When RbNa3Mg4F12 (space group R3) is calculated with DFT-r2SCAN, the calculated density is 3.33 g/cm^3, the E_hull (compound itself excluded from the hull) is 28 meV/atom and the cohesive energy Ec is 4.56 eV/atom. When NaAuBi (space group P-6m2, No. 187) is calculated with DFT (LDA), the calculated density is 10.22 g/cm^3 and the Fermi-level density of states is 0.18 per eV per atom. When Ru3Be (space group P4/mmm, No. 123) is calculated with DFT-r2SCAN, the calculated density is 10.76 g/cm^3, the E_hull (compound itself excluded from the hull) is 109 meV/atom, the cohesive energy Ec is 5.74 eV/atom and the Fermi-level density of states is 0.78 per eV per atom. We ran r2SCAN+rVV10 on TlBiF6 (space group R-3, No. 148) and found that its calculated density is 6.96 g/cm^3, its E_hull (compound itself excluded from the hull) is 245 meV/atom and its cohesive energy Ec is 3.40 eV/atom.